Simulation summary

compound; symmetry; method; remark; formation enthalpy [eV per atom]; observed
tetragonal Sc2CuAgS4; #121; DFT (PBEsol); -; -1.15; -
AgPtSb; F-43m; DFT-LDA; -; -0.16; -
In4P3Sb; Pmm2; DFT (PBEsol); -; -0.14; -
orthorhombic B5As2Sb3; #44; GAM; -; 0.37; -
rhombohedral Ga5In3P8; #160; PET-OMAD-S (machine-learned potential); -; -0.30; -
rhombohedral Ga2BaAs2O7; #155; HSE06 hybrid DFT; -; -1.93; -
tetragonal GaCu2Ag4; #139; DFT (PBEsol); -; 0.11; -
spinel Ga2ZnO4; -; WC; -; -1.83; -
monoclinic ZrHfBr8; #3; optB88-vdW; -; -1.79; -
HfNbMn2; P4/mmm; PET-OMat-S (machine-learned potential); -; -0.17; -
Cs2CaCl4; I4/mmm; PET-OMat-S (machine-learned potential); -; -2.37; -
orthorhombic Co2Nb; #71; RPA@PBEsol; doubtful: it includes the strain energy of another functional's geometry; 0.05; Co2Nb (Fd-3m): formation enthalpy = -13.7 kcal/mol, or -0.198 eV/atom (298 K)
tetragonal Hg4MgSe5; #82; r2SCAN meta-GGA; -; -0.49; -
In3GaN2As2; Cm; DFT-LDA; doubtful: it includes the strain energy of another functional's geometry; -0.12; -
orthorhombic InPO4; #65; SevenNet-l3i5 (machine-learned potential); -; -1.52; -
tetragonal SnAl2Te; #122; PET-MAD-S 1.6 (machine-learned potential); -; -0.14; -
Fr2BaPbF6; R3; r²SCAN+SOC; -; -3.08; -
tetragonal Cd5Se4Te; #139; PET-MAD-S 1.6 (machine-learned potential); -; -0.59; -
InGaAl2Sb4; I-4; PET-OMat-S (machine-learned potential); -; -0.13; -
trigonal Al3As2Sb; #156; PET-MAD-S 1.6 (machine-learned potential); -; -0.46; -
LiPdP; F-43m; SCAN; -; -0.54; -
orthorhombic NbSi; #63; PET-MAD-S 1.6 (machine-learned potential); -; -0.66; -
tetragonal AlHg2CuSe4; #121; DFT-LDA; doubtful: it includes the strain energy of another functional's geometry; -0.40; -
TaNb3C2P2; P3m1; HSE06 hybrid DFT; -; -0.94; -
tetragonal Al2CdZn2; #139; HSE06 hybrid DFT; -; 0.11; -
trigonal TaSnS3Se; #156; r²SCAN+rVV10; -; -0.82; -
monoclinic NbTa; #11; AM05; -; 0.00; -
hexagonal TaGeSe2; #187; SCAN+rVV10; -; -0.45; -
orthorhombic AlPdPt2; #69; LAK; doubtful: it includes the strain energy of another functional's geometry; -0.64; -
Fr2CsK3Cl6; C2/m; PET-MAD-S 1.6+D3(BJ) (machine-learned potential); -; -2.25; -
orthorhombic TaTi2; #63; r²SCAN+SOC; -; 0.09; -
tetragonal Sc2SiSe; #123; MS-B86bl; -; -1.15; -